DFT results

gas-phase reaction [Be(OtBu)2]2 → 2 Be(OtBu)2 by ωB97M-V//PBE0-D3(BJ) (remark: not checked against measurements) -> dissociation enthalpy at 298 K 229.8 kJ/mol, Gibbs energy of reaction at 298 K and 1 bar 157 kJ/mol, Gibbs energy of reaction at 500 K and 1 bar 107 kJ/mol, Gibbs energy of reaction at 700 K and 1 bar 57 kJ/mol
the gas-phase reaction [GaCl2(OtBu)]2 → 2 GaCl2(OtBu) by ωB97M-V//PBE0-D3(BJ) (remark: not checked against measurements) -> dissociation enthalpy at 298 K 249.9 kJ/mol, Gibbs energy of reaction at 298 K and 1 bar 184 kJ/mol, Gibbs energy of reaction at 500 K and 1 bar 138 kJ/mol, Gibbs energy of reaction at 700 K and 1 bar 92 kJ/mol